Calculations on K2NiTiSe4 [C2/c] with r2SCAN+rVV10 yield a ΔH$_f$ of -1.14 eV/atom.
Calculations on Ti$_4$AgSi$_4$ [C2/m] with r2SCAN meta-GGA yield a ΔH$_f$ of -0.58 eV/atom.
With r2SCAN meta-GGA, we obtain for MoNi$_6$Zn [P4/mmm] a ΔH$_f$ of -0.11 eV/atom.
With r2SCAN meta-GGA, we obtain for BaPt2InGa [P4/nmm] a ΔH$_f$ of -0.86 eV/atom.
Calculations on CuAg7 [R-3m] with r2SCAN meta-GGA yield a ΔH$_f$ of 0.04 eV/atom.
With r2SCAN+rVV10, we obtain for RbLaZnS$_3$ [Cmcm] a ΔH$_f$ of -1.76 eV/atom.
With r2SCAN meta-GGA, we obtain for Er$_2$Te$_4$O$_{11}$ [C2/c] a ΔH$_f$ of -2.02 eV/atom.
With r2SCAN+rVV10, we obtain for C$_{15}$H$_{13}$ClNO$_2$PSe [P$\bar{1}$] a ΔH$_f$ of -0.17 eV/atom.
Calculations on NbNiS$_2$ [P2$_1$/c] with r2SCAN+rVV10 yield a ΔH$_f$ of -0.85 eV/atom.
Calculations on C$_2$H$_{10}$F$_4$MoN$_2$O$_2$ [P$\bar{1}$] with r2SCAN+U+rVV10 yield a ΔH$_f$ of -1.10 eV/atom.
Calculations on CuSO$_3$ [C2/m] with r2SCAN+rVV10 yield a ΔH$_f$ of -1.02 eV/atom.
Calculations on K$_5$InMo$_4$O$_{16}$ [C2/c] with r2SCAN meta-GGA yield a ΔH$_f$ of -2.23 eV/atom.
With r2SCAN meta-GGA, we obtain for Y$_2$AuIn$_8$ [P4/mmm] a ΔH$_f$ of -0.43 eV/atom.
With r2SCAN+rVV10, we obtain for C$_{21}$H$_{17}$AsO [P2$_1$] a ΔH$_f$ of 0.00 eV/atom.
With r2SCAN meta-GGA, we obtain for MnPd$_4$Au$_2$ [P1] a ΔH$_f$ of -0.25 eV/atom.
With r2SCAN+U, we obtain for CsNa$_2$MoF$_6$ [P2$_1$/c] a ΔH$_f$ of -2.93 eV/atom.
Calculations on YTeF [P4/nmm] with r2SCAN meta-GGA yield a ΔH$_f$ of -2.84 eV/atom.
With r2SCAN meta-GGA, we obtain for Sc$_2$NiSe [Cmcm] a ΔH$_f$ of -1.12 eV/atom.
Calculations on Zr6Co2In [Immm] with r2SCAN meta-GGA yield a ΔH$_f$ of -0.17 eV/atom.
Calculations on V$_7$Ge [Pm$\bar{3}$] with r2SCAN meta-GGA yield a ΔH$_f$ of -0.20 eV/atom.
Calculations on WPd$_7$ [I4/mmm] with r2SCAN meta-GGA yield a ΔH$_f$ of -0.06 eV/atom.
With r2SCAN+U, we obtain for CuMg$_2$WO$_6$ [P2$_1$/c] a ΔH$_f$ of -2.25 eV/atom.
Calculations on MnSn$_3$ [P$\bar{1}$] with r2SCAN meta-GGA yield a ΔH$_f$ of 0.10 eV/atom.
With r2SCAN meta-GGA, we obtain for MgPd$_2$Au$_8$ [Immm] a ΔH$_f$ of -0.16 eV/atom.
With r2SCAN meta-GGA, we obtain for MgTi$_2$W [P4/mmm] a ΔH$_f$ of 0.06 eV/atom.
Calculations on Y$_3$CoAu [C2/m] with r2SCAN meta-GGA yield a ΔH$_f$ of -0.34 eV/atom.
With r2SCAN meta-GGA, we obtain for TiVAs$_2$ [P$\bar{3}$m1] a ΔH$_f$ of -0.85 eV/atom.
Calculations on NiGeF4 [Pmn21] with r2SCAN+U yield a ΔH$_f$ of -2.10 eV/atom.
With r2SCAN meta-GGA, we obtain for Y2ZnIn3 [P63/mmc] a ΔH$_f$ of -0.54 eV/atom.
With r2SCAN meta-GGA, we obtain for TaVW6 [Cmmm] a ΔH$_f$ of -0.07 eV/atom.
With r2SCAN meta-GGA, we obtain for Na$_5$Nd$_4$Si$_4$O$_{16}$F [I$\bar{4}$] a ΔH$_f$ of -3.14 eV/atom.
Calculations on Ba7Zr(BO3)6 [R-3] with r2SCAN meta-GGA yield a ΔH$_f$ of -3.09 eV/atom.